Calculated properties

formula  symmetry  case  functional  remark  result  lab value
(11-20) ordered Si$_{0.5}$Ge$_{0.25}$Sn$_{0.25}$ surface  R3m, No. 160  6.1 Å film, hydrogen-capped  revPBE  -  ionization potential 4.66 eV  -
Cl$_{2}$Co  -  freestanding sheet  r2SCAN  -  electron affinity 5.30 eV  -
AuNi$_{2}$Sn  -  slab model of the (110) surface, about 9 Å thick, with Si for the outermost Sn  PBEsol  -  work function 5.11 eV  -
CsCoCl3  P63/mmc  -  PBE  -  energy of formation -1.23 eV per atom  -
AuCuInSb  P3m1, No. 156  -  PET-OMat-S (machine-learned potential)  -  lowest optical phonon at the zone centre (negative if imaginary) 78.67 cm⁻¹  -
(11-20) MgPbSeTe surface  R3m, No. 160  8.5 Å film  HSE06@PBE  -  computed smallest direct gap 2.305 eV  -
(110) AlCoCu surface  F-43m, No. 216  3.9 Å film  PBEsol  -  density of states within about 0.2 eV of the Fermi level 1.026 states/eV per atom; spin polarisation near the Fermi level -50.33 %; largest spin moment on one atom 1.108 μB  -
(110) chalcopyrite AlCuSe$_{2}$ surface  I-42d, No. 122  3.9 Å film  PBE  doubtful: it includes the strain energy of another functional's geometry  surface energy 0.34 J/m²  -
ZrPt3Si4  Pm  neutral Pt-on-Si antisite (site 4 of 4), 32-atom cell, from the pure elements  r2SCAN  -  defect formation energy -0.11 eV  -
CdHgZnTe3  P1  As substituting for Te (site 1 of 6), 1 in 18  PBEsol  -  lattice constant a 7.710 Å; lattice constant b 7.722 Å; lattice constant c 7.755 Å; mean distance from the doped site to its 4 nearest neighbours 2.487 Å; change in volume per atom -1.513 %  -
(001) EuTe surface  Fm-3m, No. 225  15.9 Å film  PBEsol  -  net moment 3.49 μB per atom  -
O$_{8}$ScSi$_{2}$Ta  I-4m2, No. 119  -  LDA  -  computed widest gap near the Fermi level 3.332 eV; computed gap between filled and empty levels 3.332 eV  -
(100) MoNTa surface  P4/nmm, No. 129  4.6 Å film  PBE  -  work function 4.10 eV  -
(110) rock salt AgCl surface  Fm-3m, No. 225  15.4 Å film  PBEsol  -  ionization potential 5.53 eV  AgCl (Fm-3m): ionisation energy = 6 eV (photoemission threshold)
C$_{4}$Cs$_{4}$PdPt  P-3m1, No. 164  Ba$_\text{Cs}$ defect (15-fold site), 8.33% Ba  PBE  -  lattice constant a 5.696 Å; lattice constant c 10.54 Å; mean distance from the doped site to its 15 nearest neighbours 3.737 Å; change in volume per atom -2.091 %  -
TaWMo2S8  P3m1  neutral Ta-on-Mo antisite (site 1 of 2), 36-atom cell, from the pure elements  LDA  doubtful: it includes the strain energy of another functional's geometry  defect formation energy -0.59 eV  -